DFT results

1. GaAl2N3 (Immm), -0.8% uniaxial strain along [010]: r²SCAN lattice constant a 2.907 Å, lattice constant b 4.069 Å, lattice constant c 8.727 Å, density 5.331 g/cm³, mean distance to the nearest neighbour 2.022 Å, shortest distance from Al to its first shell of neighbours 2.016 Å
2. CoNiRu4 (P4/mmm): GGA-PBEsol (remark: without LO-TO splitting) highest zone-center phonon frequency 260 cm-1
3. PbWF6 (P312): GGA-PBEsol (remark: doubtful: differences from other cells or methods may come from unequal k-meshes, smearings or other settings; without LO-TO splitting) highest zone-center phonon frequency 547 cm-1
4. ordered NbMoS0.5Se3.5 (P3m1): r2SCAN+rVV10 density 6.310 g/cm³, mean distance to the nearest neighbour 2.544 Å, lattice constant a 3.366 Å, lattice constant c 25.81 Å, mean distance from the Nb site to its 6 nearest neighbours 2.580 Å
5. SrBi2HfO6 (R3): GGA-PBEsol volume 15.4 Å³/atom
6. PtNi2Si (I4/mcm): HSE density of states within about 0.4 eV of the Fermi level 0.295 states/eV per atom
7. ordered Mg0.5Zn0.5S0.25Te0.75 (Pmm2): GGA-PBEsol mean electron effective mass 0.15 m_e
8. SrNiGeN (P4/nmm): r²SCAN (remark: doubtful) density of states within about 0.2 eV of the Fermi level 0.266 states/eV per atom
9. Pd2AuZn3 (P4/mmm), at 2.5 GPa: HSE (remark: without LO-TO splitting) highest zone-center phonon frequency 204 cm-1
10. ordered Mg0.4Cd0.6S (R-3m), -1% equibiaxial strain in (10-10): r2SCAN+rVV10 calculated band gap 1.52 eV
11. ordered In0.75Ga0.25P0.75As0.25 (Cm), -2.4% equibiaxial strain in (001): r²SCAN volume 24.2 Å³/atom
12. D022 NbNi3, under uniaxial strain of -1% in the [001] direction: r²SCAN (remark: without LO-TO splitting) highest zone-center phonon frequency 246 cm-1